Calculated properties

Within DFT-r2SCAN, a Ca3Co electrode on HfO2 (remark: a learned potential made the glass) is found to have a vacuum work function of the separated metal slab of 2.810 eV.